Calculated properties

Crystal; Space group; Case; Method; Remark; Result
Sn5Ge4Si; I-4; -; MACE-MPA-0 (machine-learned potential); -; "C44 26.53 GPa; highest phonon frequency at q = 0 for the cell used in the calculation 291.8 cm-1; mixing enthalpy with respect to I4̄ Ge₉Si and I4̄ Sn₉Si 20.64 meV per atom; Voigt-Reuss-Hill Poisson ratio ν_VRH 0.335; hardness (Vickers, empirical estimate) 3.151 GPa; longitudinal wave speed c_L in a polycrystal 3.957 km s⁻¹"
pyroxene-type BiGaO₃; -; -; HSE; -; calculated smallest valence-to-conduction band gap at the same k-point 3.167 eV
HfSnSe2Te2; C2/m; -; r2SCAN+D3(BJ); doubtful: it relaxed to a cell whose proportions differ from the given one's by over 8%; wavenumber of the lowest-lying optical phonon at the Brillouin zone centre (negative if imaginary) 32.29 cm-1
Ru₂Rh₄In₅Ga; I4mm, tetragonal; [110] axis strained uniaxially by +1%; GGA-PBEsol; -; wavenumber of the lowest-lying optical phonon at the Brillouin zone centre (negative if imaginary) 70.71 cm-1